RPBE//r²SCAN+rVV10 gives the reaction ZnCl2(THF)* + 2 H* (on O) → Zn vacancy holding 2 H + ZnCl2(THF)(g) at a top Zn atom (originally bonded to 3 O) on bare wurtzite ZnO(10-10) (1.34 nm² cell) (remark: not checked against measurements; a state may be metastable) a desorption energy (E_des) of the etch product of 1.22 eV.

r²SCAN+rVV10 gives one CH4 molecule in hydrogenated amorphous silicon carbonitride (SiCN:H) with 21% H (modelled as Si46N32C26H28) (at one cell's lowest site, centred 2.16 Å from the nearest atom of the undisturbed glass, closest contact H to H 1.79 Å) (remark: not checked against measurements; the glass is a bond-switching model; for the intact gas, which may also react with the glass) an energy of solution from the gas phase (negative if energetically favourable) of 0.19 eV and an E_sol(with ZPE) − E_sol(without ZPE) of 0.11 eV.